r2SCAN+rVV10//rev-vdW-DF2 gives the reaction CH3CHCH2* → CH2CHCH2* + H* on Al/Rh-terminated RhAl(110) precovered with 5.9 Al(CH3) per nm² (1.01 nm² cell) (remark: not checked against measurements; the surface itself rearranges; an adsorbed state may be short-lived) a surface reaction energy ΔE, each adsorbate in its own cell of 1.22 eV.

PBEsol on HSE06 geometries predicts that Ta on Hf's site next to interstitial H in HfZrO4 (Pc) (polar orthorhombic phase, Hf and Zr in alternate (001) planes, charge +1, spin 1/2, about C1 symmetry, nucleus: Ta with 7 O at 2.01 to 2.31 Å, part of the defect and with the most spin) (remark: transition-metal guests' couplings missed their lab check; this charge is never the stable one; much of the isotropic part may be the PAW potential's error; the PAW potential made test molecules' isotropic parts too large; the orbital term is left out, and may be large; the isotropic part lacks core polarization) has an A_iso(¹⁸¹Ta) of -230 MHz.

DD-PBE0 on HSE06 geometries gives a defect pair of silicon incorporated on the lanthanum sublattice and interstitial hydrogen (Si(La)–H(i)) in hexagonal lanthanum(III) oxide (P-3m1, #164) (charge +1, spin 1/2, about C1 symmetry, nucleus: La with 7 O at 2.34 to 2.80 Å, 3.85 Å from the atom with the most spin) (remark: hardly checked against measurements for such a metal; this charge is never the stable one; probably depends on the cell's size; the orbital term is left out, and may be large; the isotropic part lacks core polarization) an A_iso(¹³⁹La) of 24.2 MHz and a lanthanum-139 axial hyperfine parameter b (with A∥ = a + 2b) of -0.37 MHz.

r2SCAN on r2SCAN+rVV10 geometries predicts that Br-doped 2H-WSe2 (P63/mmc, 6.25% of Se sites substituted, 2.0×10²¹ cm⁻³) (non-SOC calculation, bulk layered phase, ordered array of charge-neutral dopants, undoped lattice constants from r2SCAN+rVV10) (remark: the same calculation in HSE06 missed its lab check; the sampled k-points may miss some valleys) has an optical effective mass m*_opt of the dopant-free host with as many extra electrons and a uniform neutralizing background of 0.633 m_0 and an unscreened plasma energy E_p of the undoped host with an equal conduction-electron density on a uniform positive background of 2.10 eV.

PBEsol on HSE06 geometries predicts that a defect pair of nitrogen incorporated on the oxygen sublattice and zirconium incorporated on the hafnium sublattice (N(O)–Zr(Hf)) in hafnium dioxide (HfO2) (Pca21, #29) (charge 0, spin 1/2, on the O site with 3 Hf at a mean 2.10 Å, about C1 symmetry, nucleus: O with 1 Zr at 2.04 Å and 2 Hf at 2.13 to 2.16 Å, 2.68 Å from the atom with the most spin) (remark: the electron may be partly the host's own) has a ¹⁷O Fermi contact term of -10.9 MHz, an electron–nuclear dipolar coupling constant T for ¹⁷O (A∥ = A_iso + 2T) of -9.07 MHz, a ¹⁷O C_Q of 1.54 MHz and a spin density integrated over the atom's Voronoi cell of 0.057 electrons.

r²SCAN predicts that an O atom (neighbours Zn at 1.98 Å (which has 4 O), Zn at 2.02 Å (4 O), Zn at 2.02 Å (4 O), In at 2.13 Å (4 O); 4.78 Å from the defect) at an O vacancy holding one H (charge 0; as H on metal; the missing O was bonded to 1 In and 3 Zn; nearest metals Zn at 1.9 Å, Zn at 2.2 Å, Zn at 2.2 Å, In at 2.7 Å and Zn at 3.1 Å) in non-crystalline In-Zn oxide of metal composition In:Zn = 1:5 (remark: not checked against measurements; a learned potential made the glass; it may ionize in a larger cell; this form is never the stable one in HSE06) has a one-third of the trace of the ¹⁷O hyperfine tensor of -37.2 MHz, a smallest-magnitude principal component of the oxygen-17 hyperfine interaction of -27.8 MHz, a ¹⁷O hyperfine principal value (intermediate in magnitude) of -28.0 MHz and a ¹⁷O HFC tensor principal value of greatest magnitude of -55.8 MHz.

binary-encounter-Bethe (BEB) theory on G0W0 levels//ωB97X-D3(BJ) gives gaseous nBuNH2 (name: butylamine) (remark: not checked against measurements) a Maxwellian-averaged ionization rate coefficient at an electron temperature of 2 eV of 2.6e-16 m³/s, a Maxwellian-averaged ionization rate coefficient at an electron temperature of 3 eV of 2.4e-15 m³/s, a Maxwellian-averaged ionization rate coefficient at an electron temperature of 5 eV of 1.7e-14 m³/s and a Maxwellian-averaged ionization rate coefficient at an electron temperature of 10 eV of 9.5e-14 m³/s.

rev-vdW-DF2 predicts that CH2NH on the Al/Cu-terminated (101) facet of the θ phase of CuAl2 (remark: this method missed its lab check) has an adsorption energy, with more negative values meaning stronger binding of -1.67 eV and a formation energy relative to CH4(g), NH3(g) and H2(g) of 0.74 eV.

r2SCAN on HSE06 geometries gives Tc on Ga's site in wurtzite GaN (P63mc) (charge +2, spin 1, about C3v symmetry, nucleus: Ga with 4 N at 1.94 to 1.95 Å, 5.24 Å from the atom with the most spin) a ⁶⁹Ga nuclear quadrupole coupling eQV_zz/h of -1.78 MHz and a spin density integrated over the atom's Voronoi cell of 0.000 electrons.

HSE gives yttrium incorporated on the silicon sublattice (Y(Si)) in 3C-carborundum (F-43m, #216) (neutral charge state with 1 unpaired electron) (remark: from a small supercell, whose images affect the defect strongly) a minimum principal value of the onsite force-constant tensor Φ_ii of the yttrium atom of 18.3 eV/Å², an Y self-force constant in the principal direction of intermediate stiffness of 18.3 eV/Å² and a largest eigenvalue of the on-site force-constant matrix of Y of 22.7 eV/Å².

HSE gives an added O atom (bonded to 1 Zn at 1.88 Å, 1 Ga at 1.90 Å and 1 In at 2.01 Å; 1.8 Å into the amorphous InGaZnO4 from the interface) at interstitial O (charge -2; 1.8 Å into the amorphous InGaZnO4 from the interface) in a stack of bilayer of a-SiO2 on top of a-InGaZnO4 (remark: one small model of the interface; includes a wider rearrangement of the stack) an oxygen partial atomic charge (IAO scheme, ground state) of -1.02 e.

HSE predicts that a Ge dangling bond (backed by three Ge) near the interface of nitrided GeO2 on Ge(001) (0.9 Å into the Ge from interface 2, total charge 0, reaction: Ge• + H2 → Ge-H + H) (remark: one path at one site in one model; not checked against measurements) has a reaction energy from isolated reactants to isolated products of 1.65 eV.

B3LYP-D4/C-PCM with no outer waters gives the [PbBr(H2O)4]⁺ cation in water (roughly square pyramidal, singlet) a length of the O–H bond to the most positive H atom of 0.972 Å, a vibrational ZPE of 246.8 kJ mol⁻¹ and a CN of Pb of 5.

r2SCAN on r2SCAN+rVV10 geometries predicts that a vacuum-separated ZrO2 (-111) slab containing 6 cation layers and constructed from the monoclinic structure (space group P21/c) (bare, doped with 2 N for O and 1 O vacancy per 44 Å² cell, dopants in the second cation layer) (remark: the same calculation in r2SCAN+rVV10 missed its lab check; includes a move of the O vacancy to the surface) has a segregation energy relative to dopants at the film center (negative when segregation is favored) of -0.438 eV per N.

LAK on r2SCAN geometries predicts that an O atom (bonded to 1 Ga and 3 Zn; 2.86 Å from the defect) at an O vacancy holding two H (charge +2; as one H on metal and a hydroxyl; the missing O was bonded to 1 Ga and 3 Zn; nearest metals Ga at 1.7 Å, Zn at 2.1 Å, Zn at 2.3 Å, Zn at 2.9 Å and Ga at 3.4 Å) in amorphous Ga-Zn oxide (Ga:Zn = 1:2) (remark: such values missed their lab check; a learned potential made the glass) has a ¹⁷O quadrupolar coupling constant C_Q of 3.20 MHz.

rev-vdW-DF2 gives the reaction Al(CH3CH(CH2)CH3)2(dmap)* → Al(CH3CH(CH2)CH3)2* + dmap* on Al/Cu-terminated η2-CuAl(001) (axes b < c < a) (dmap: 1-dimethylamino-2-propoxide) (remark: this method puts whole depositions too far uphill) a surface reaction energy ΔE, each adsorbate in its own cell of 0.38 eV.